First-principles data

CoGePtSi (space group Pmn2$_{1}$), (100) surface, 5.2 Å thick / PBE / computed band gap: 0.00 eV
FeMnNi$_{6}$ (space group P4/mmm), Li incorporated on the Ni sublattice (next to 4 Mn and 8 Ni), doped with 8.33% lithium and biaxially strained by -2% in the (001) plane / PBEsol / lattice constant a: 3.429 Å / lattice constant c: 7.166 Å / mean distance from the doped site to its 12 nearest neighbours: 2.482 Å / change in volume per atom: 0.099 %
cesium aluminate (CsAlO$_{2}$) (space group Fd-3m), neutral missing Al atom, 32-site supercell / PBE (remark: doubtful) / computed widest gap near the Fermi level: 3.742 eV
KNi$_{2}$Se$_{2}$ (space group I4/mmm), neutral Ni antisite on the Se site, 25-site supercell / PBEsol (remark: doubtful: the average over energy may be far from the value at the Fermi level itself, and can even change the other way) / density of states within about 0.4 eV of the Fermi level: 1.047 states/eV per atom
ordered Ba$_{0.75}$Ca$_{0.25}$ (space group P6$_{3}$/mmc), neutral missing Ba atom, calcium-rich, 24 atoms/cell / PBE / defect formation energy: 1.05 eV
Ag$_{3}$In (space group P-6m2), (11-20) surface, 6.1 Å thick / PBE / surface energy: 0.57 J/m2
BBa$_{2}$Cl$_{17}$Zr$_{6}$ (space group I4/m), S incorporated on the Cl sublattice (site 4 of 4), substitution level 1/17 / PET-OMat-S+D3(BJ) (machine-learned potential) / substitution energy: 1.76 eV
zinc metagermanate ilmenite, neutral Zn antisite on the Ge site, 40-site supercell / PBEsol / net spin moment of the cell: 2 μB / largest spin moment on one atom: 0.206 μB
NbSnS2 (space group P63/mmc) / PBEsol / density of states within about 0.4 eV of the Fermi level: 0.322 states/eV per atom
3C-aluminum nitride, neutral missing Al atom, 32-site supercell / PBE / mean outward shift of the defect site's first shell of neighbours: 0.215 Å / largest shift of a host atom: 0.215 Å
MoAl12 (space group Im-3), neutral Al vacancy, 26-atom cell, Al-rich / PBEsol / defect formation energy: 1.77 eV
Janus SSeSn (space group P3m1), 2D sheet, 3 ML / HSE06@PBE (remark: doubtful) / electron affinity: 4.85 eV
ordered W$_{0.5}$Mo$_{0.5}$S$_{1.5}$Se$_{0.5}$ (space group Cm), 2D sheet, 3 ML / r2SCAN+D3(BJ) (remark: doubtful) / ionization energy: 5.79 eV
ordered LaIn$_{0.5}$Ga$_{5.5}$ (space group Cm) / PET-OMat-S (machine-learned potential) / energy of formation: -0.35 eV/atom
ordered Hg$_{0.25}$Zn$_{0.75}$S (space group P-4m2), neutral missing Zn atom (site 1 of 2), +1.2% biaxial strain in the (001) plane of the ordered structure, 32-atom supercell, referenced to the pure elements / r2SCAN+D4 / defect formation energy: 4.35 eV
Li2ZrTeO6 (space group R3), V substituting for Te, 1 in 4 / r²SCAN / net spin moment of the cell: 0.999 μB / largest spin moment on one atom: 0.223 μB